Simulation summary

[DFT (r2SCAN)] NiCs2P2 (space group Cmcm): volume = 30.1 Å^3/atom
[r2SCAN+rVV10] BiTe2Br4 (space group P-1): first-step mass loss due to Br release = 10.2 %
[DFT (r2SCAN)] Mg2SiS4 (space group Pc): mass density = 2.17 g/cm^3, decomposition energy (negative if stable) = 81 meV atom⁻¹, crystal binding energy relative to isolated atoms = 4.09 eV/atom
[r2SCAN+D3] beta-zirconium nitride iodide: net magnetic moment μ = 0.00 μB per atom
[DFT (r2SCAN)] sodium wolframate (Na2WO4) (space group Fd-3m): mass density = 5.20 g/cm^3, decomposition energy (negative if stable) = -78 meV atom⁻¹, crystal binding energy relative to isolated atoms = 5.41 eV/atom
[hybrid DFT (HSE06)] HgPb3Br6 (space group P2_1/m): theoretical band gap = 2.87 eV
[DFT (r2SCAN)] Ga9Os2Ru3Gd2 (space group I4/mmm): volume = 15.9 Å^3/atom
[DFT (r2SCAN)] Sn7Au4Rh3Hf6 (space group C2): volume = 22.5 Å^3/atom
[r2SCAN+rVV10] Ag4AsO4Cl (space group I-4): net magnetic moment μ = 0.00 μB per atom
[r2SCAN+rVV10] rhombohedral cesium tribromogermanate: E_f = -1.24 eV/atom
[r2SCAN+rVV10] CoNiKTe2 (space group I-4m2): mass density = 5.77 g/cm^3, decomposition energy (negative if stable) = 95 meV atom⁻¹, crystal binding energy relative to isolated atoms = 3.56 eV/atom, density of states at the Fermi level = 0.45 per eV per atom
[r2SCAN+rVV10] SnCaBa (space group Pnma): mass density = 4.37 g/cm^3, decomposition energy (negative if stable) = -58 meV atom⁻¹, crystal binding energy relative to isolated atoms = 3.48 eV/atom
[DFT (r2SCAN)] CoTaHf (space group F-43m): net magnetic moment μ = 0.00 μB per atom
[hybrid DFT (HSE06)] magnesium fluorotitanate (MgTiF6) (space group R-3): theoretical band gap = 7.05 eV
[DFT (r2SCAN)] KBaCuMn2S4 (space group Cmme): maximum on-site magnetic moment = 3.99 μB, magnetization = 0.00 T, energy of the lowest non-ferromagnetic order relative to the ferromagnetic state = -148 meV per magnetic atom
[DFT (r2SCAN)] CuPt4Co3 (space group I4/mmm): mass density = 15.61 g/cm^3, decomposition energy (negative if stable) = 24 meV atom⁻¹, crystal binding energy relative to isolated atoms = 5.23 eV/atom, density of states at the Fermi level = 0.54 per eV per atom
[DFT (r2SCAN)] BaRh6Sb4 (space group I4mm): volume = 20.5 Å^3/atom
[r2SCAN+U] CoCs2O3 (space group P-6m2): E_f = -1.24 eV/atom
[HSEsol] Sn3Cs3SiCl13 (space group R3): E_f = -1.46 eV/atom
[DFT (r2SCAN)] Cu3SiTe3 (space group R-3): volume = 28.9 Å^3/atom
[r2SCAN+rVV10] TcI2Cl2 (space group P2/c): maximum on-site magnetic moment = 1.89 μB, magnetization = 0.00 T, energy of the lowest non-ferromagnetic order relative to the ferromagnetic state = -45 meV per magnetic atom
[r2SCAN+rVV10] AgAcSe2 (space group I4/mcm): volume = 24.8 Å^3/atom
[hybrid DFT (HSE06)] cesium beryllium borate fluoride (CsBe2(BO3)F2) (space group R32): net magnetic moment μ = 0.00 μB per atom
[r2SCAN+rVV10] FeCrO4H2 (space group Pm): bulk modulus B0 = 161 GPa